- GaAl4P2As3 in Imm2: PBEsol bulk modulus 77 GPa
- Y3LuNi16Cd4 in P-43m: MACE-MPA-0 (machine-learned potential) bulk modulus 127 GPa
- In3GaAl2Te6 in Cm: SevenNet-l3i5+D3(BJ) (machine-learned potential) bulk modulus 22 GPa
- Ca5Ir3S6O6 in P-62m: SevenNet-l3i5 (machine-learned potential) bulk modulus 64 GPa
- MnCo3Al2 in P4/mmm: PBEsol bulk modulus 203 GPa
- MnFeNi2 in R3m: SevenNet-l3i5 (machine-learned potential) bulk modulus 332 GPa
- Ag12SnSb3 in Fmm2: PET-OMat-S (machine-learned potential) bulk modulus 75 GPa
- In2Al3P3Sb2 in R3m: PET-OMAD-S (machine-learned potential) bulk modulus 61 GPa
- Mg4In5Ga in P4/mmm: PET-OMat-S (machine-learned potential) bulk modulus 38 GPa
- Y4Au4Si3Ge in Cm: PBEsol bulk modulus 102 GPa
- chalcopyrite copper aluminium diselenide: HSE06 bulk modulus 71 GPa [expt.: bulk modulus = 84 GPa (chalcopyrite)]
- Y2Ir3Rh in R-3m: PBEsol bulk modulus 207 GPa
- WTi2Si2C5 in R3m: PET-OMat-S (machine-learned potential) bulk modulus 183 GPa
- VRu3Si2 in P4/mmm: MACE-MPA-0 (machine-learned potential) bulk modulus 279 GPa
- BeCd3Te4 in I-42m: MACE-MPA-0 (machine-learned potential) bulk modulus 40 GPa
- Rb2LiHgF6 in Fm-3m: SevenNet-0 (machine-learned potential) bulk modulus 33 GPa